Calculated properties

NaLiNb2O6 (R3) by r²SCAN -> theoretical widest DOS gap near the Fermi level E_F 3.732 eV, theoretical gap between the highest occupied and lowest unoccupied levels 3.732 eV
TiSn2GeSe8 (P-4, no. 81) by LDA -> theoretical widest DOS gap near the Fermi level E_F 0.795 eV, theoretical gap between the highest occupied and lowest unoccupied levels 0.795 eV
LiSbTi2S6 (R3) by HSE06 -> theoretical widest DOS gap near the Fermi level E_F 1.135 eV, theoretical gap between the highest occupied and lowest unoccupied levels 1.135 eV
indium aluminum phosphide In2AlP3 (P3m1, no. 156), Hg at the In position (site 2 of 2), 12.5% Hg by PBE (remark: doubtful: the moment doesn't fit the electron count, so bands are partly filled on this k-mesh) -> theoretical widest DOS gap near the Fermi level E_F 0.793 eV, theoretical gap between the highest occupied and lowest unoccupied levels 0.000 eV